{"compound": "titanium substituted for silicon at the coincidence interface between silicon-terminated CoSi2(111) and tantalum-terminated WC-structured TaN(0001)", "system": "1 solute per 0.86 nm², 7:12 surface unit cell match, twist angle 10.9°, TaN strain -2.2% and -2.2%", "method": "RPBE", "remark": "the same calculation in r2SCAN missed its lab check; an idealized interface, with no sites tried inside the TaN; the conductor would break within itself first", "Rice-Wang change in cleavage work per impurity atom (negative when embrittling), impurity left on the CoSi2 side of the cleaved interface [eV]": 0.33}
{"compound": "S in place of one Co atom 4.0 Å below the ferromagnetic Co(0001) surface", "method": "RPBE on rescaled rev-vdW-DF2 geometries", "remark": "the same calculation in rev-vdW-DF2 missed its lab check on pure metals", "substitutional defect formation energy E_f (μ_S from gas-phase H2S minus H2, μ_Co from the ferromagnetic elemental solid) [eV]": 1.16}
{"compound": "Si(100)-(2×1), with one OH and one H on each dimer, and every OH on the same side of the row", "system": "etch step (*Si)2(*SiH)Si(OH) + H2O(g) → (*Si)(*SiH)Si(OH)2 + *SiH (H2O breaking the Si-Si back bond), 1.18 nm² cell", "method": "ωB97M-V//r²SCAN+rVV10 with a CCSD(T) cluster correction", "remark": "r2SCAN+rVV10 missed its lab check on barriers", "ΔE‡ relative to the adsorbed state [eV]": 1.77, "transition-state energy vs. reactants at infinite separation [eV]": 1.15, "barrier height for the reverse reaction [eV]": 1.68}
{"compound": "unimolecular decomposition of OsO3F(g) to OsO2F(g) and O(g)", "method": "r²SCAN-D4//ωB97X-D3(BJ)", "remark": "not checked against measurements", "BDE at 0 K [eV]": 4.32}
{"compound": "interstitial B in amorphous Ta2N", "system": "relaxed from the largest voids, site-averaged", "method": "PBEsol on r²SCAN geometries", "remark": "not checked against measurements; a learned potential made the glass; the glass settled further at some sites", "solution energy referenced to bulk B [eV]": -0.58}
{"compound": "amorphous SiBCN with 8% H (modelled as Si28B24N54C8H10)", "system": "reaction B-C + H2 → B-H + H-C of one molecule with one B-C bond, at one 1.64 Å bond picked for a low transition state, with the attacked B bonded to 1 N and 2 C, and the leaving C to 2 B and 2 Si at angles of 91°, 117° and 121° to the bond", "method": "rev-vdW-DF2 on r²SCAN+rVV10 geometries", "remark": "not checked against measurements; the glass is a bond-switching model; this glass's gap and easiest reactions may be those of defects", "encounter complex energy relative to the infinitely separated molecule and glass [eV]": -0.19}
{"compound": "amorphous In-Ga-Zn-O (In:Ga:Zn = 1:1:4)", "system": "O atom (bonded to 1 In, 1 Ga and 2 Zn; 3.09 Å from the defect) at interstitial H (charge -1; as H on metal; nearest metals In at 1.8 Å, In at 2.0 Å, Zn at 3.0 Å, Zn at 3.0 Å and Zn at 3.2 Å)", "method": "r²SCAN", "remark": "such values missed their lab check; a learned potential made the glass; usually not the lowest form at this charge; includes a lasting rearrangement of the glass", "¹⁷O C_Q [MHz]": 3.07, "electric field gradient asymmetry parameter": 0.16}
{"compound": "reaction Ru(chd)(CO)3* → Ru(CO)3* + chd* on Ru/Si-terminated CsCl-type RuSi(110)", "system": "chd: 1,3-cyclohexadiene", "method": "rev-vdW-DF2", "remark": "this method puts whole depositions too far uphill", "ΔEr (each adsorbed species calculated separately) [eV]": -2.06}
{"compound": "near-interface Sn_In after H addition in a stack of amorphous Al2O3 on (001)-oriented bixbyite In2O3", "system": "distance to interface 1: 3.7 Å, bixbyite In2O3 side", "method": "HSE", "remark": "one site in one model; not checked against measurements", "binding energy (positive if bound) relative to interstitial H 7.3 Å into the bixbyite In2O3 (Fermi level at the VBM of bixbyite In2O3) [eV]": -0.51, "binding energy (positive if bound) relative to interstitial H 7.3 Å into the bixbyite In2O3 (Fermi level at mid-gap of bixbyite In2O3) [eV]": -0.51, "binding energy (positive if bound) relative to interstitial H 7.3 Å into the bixbyite In2O3 (Fermi level at the CBM of bixbyite In2O3) [eV]": -0.51}
{"compound": "lone Cu adatom on two epitaxial Ru monolayers strained to the in-plane lattice of the underlying Rh(111)", "method": "RPBE", "remark": "not checked against measurements; the added element's arrangement is assumed", "lowest hopping diffusion barrier [eV]": 0.092}
{"compound": "periclase (magnesium oxide)", "system": "migration of the lithium interstitial, path: the lowest for long-range travel, charge +1", "method": "r²SCAN", "remark": "not checked against measurements", "migration barrier Em [eV]": 1.46, "activation volume for migration (positive when the barrier increases with pressure) [Å^3]": 3.7, "biaxial strain sensitivity of the activation energy for migration, (001) plane, tension positive, signed minimum over orientations [meV/%]": -230, "highest slope of migration energy vs. tensile biaxial strain in the (001) plane among hop orientations [meV/%]": 35, "smallest signed change in migration barrier per unit tensile strain over all orientations, uniaxial stress along [110] [meV/%]": -136, "(∂Em/∂ε)_max over orientations, uniaxial stress along [110], tension positive [meV/%]": 17}
{"compound": "oxygen impurity at the Σ5 (210)[001] symmetric tilt boundary in fcc copper", "system": "interstitially segregated, 1.17 solute atoms per square nanometre", "method": "r²SCAN", "d_min(O-Cu) [Å]": 1.94, "Bader charge of the O solute [e]": -1.11, "change in grain boundary normal expansion with respect to the clean boundary [Å]": 0.06}